Calculations on an isolated slab with 8 metal-atom layers built from bulk P42/nmc HfO2 in the (100) orientation (Miller indices refer to a 3.6 × 3.6 × 5.2 Å cell, 2 O per 37 Å² cell on each surface replaced by 2 F each) with r2SCAN+rVV10 (remark: the same calculation in HSE06 missed its lab check; it may have no barrier to the lower form; only metastable; the k-mesh can miss a band edge) yield an IP (bulk VBM, average of both sides) of 9.97 eV.
Calculations on a free-standing (100) slab of antipolar orthorhombic (Pbca) Hf0.5Zr0.5O2 with 6 cation layers (indexed on a 10.0 × 5.2 × 5.1 Å cell, Hf and Zr in alternate planes, in-plane lattice relaxed, with areas as cut, bare) with r2SCAN+rVV10 (remark: not checked against measurements; the k-mesh can miss a band edge) yield an ionisation potential averaged over the two faces of 7.46 eV, an E_vac − E_CBM averaged over both faces of 3.34 eV and a computed band-gap energy (counting any surface states) of 4.1 eV.